CsRbLi₄AsP in Pmm2, No. 25 was studied in PBEsol (remark: doubtful), where its mean high-frequency relative permittivity equals 6.212 and its zero-frequency electronic refractive index (directional average) equals 2.492.
SrZnPtO4 in P2/m was studied in r2SCAN+D3(BJ), where its mean high-frequency relative permittivity equals 4.447 and its zero-frequency electronic refractive index (directional average) equals 2.109.
Within HLE16, Sr₂AlTaO₆ (strontium aluminum tantalum oxide) in I4/m, No. 87 is found to have a mean high-frequency relative permittivity of 3.962, a zero-frequency electronic refractive index (directional average) of 1.990 and a birefringence n∥ − n⊥ relative to the optic axis of 0.001.
CaCdH₂O₂F₂ in Pm, No. 6 was studied in PBEsol, where its mean high-frequency relative permittivity equals 2.793 and its zero-frequency electronic refractive index (directional average) equals 1.671.
Within PBEsol, Ba₇SrSi₁₆ (barium strontium silicide) in Pm, No. 6 (remark: doubtful) is found to have a mean high-frequency relative permittivity of 14.34 and a zero-frequency electronic refractive index (directional average) of 3.787.
Within LDA, TaNO in I41md (+1.5% biaxial strain in the (001) plane, other dimensions held) is found to have a mean high-frequency relative permittivity of 7.702, a zero-frequency electronic refractive index (directional average) of 2.775 and a birefringence n∥ − n⊥ relative to the optic axis of -0.133.
Within r2SCAN, CaHP in Pnma, No. 62 (remark: doubtful) is found to have a mean high-frequency relative permittivity of 6.547 and a zero-frequency electronic refractive index (directional average) of 2.559.
LaLu₃O₆ (lanthanum lutetium oxide) in Pmn2₁, No. 31 was studied in PBEsol, where its mean high-frequency relative permittivity equals 5.051 and its zero-frequency electronic refractive index (directional average) equals 2.247.
LiAlI₄ (lithium aluminum iodide) in I-4, No. 82 was studied in r2SCAN, where its mean high-frequency relative permittivity equals 3.208, its zero-frequency electronic refractive index (directional average) equals 1.791 and its birefringence n∥ − n⊥ relative to the optic axis equals 0.023.
AlPS₂TeSe in P1, No. 1 (1:1 superlattice) was studied in r2SCAN, where its mean high-frequency relative permittivity equals 5.894 and its zero-frequency electronic refractive index (directional average) equals 2.428.
Y₃Sc₂InN₆ (yttrium scandium indium nitride) in C2/m, No. 12 was studied in r2SCAN+D3(BJ)-ATM (remark: doubtful), where its mean high-frequency relative permittivity equals 8.669 and its zero-frequency electronic refractive index (directional average) equals 2.944.
SrLaAuSTe₂ in Cmcm, No. 63 (ε_biax = -1.6% in the (001) plane) was studied in PBEsol (remark: doubtful), where its mean high-frequency relative permittivity equals 10.56 and its zero-frequency electronic refractive index (directional average) equals 3.249.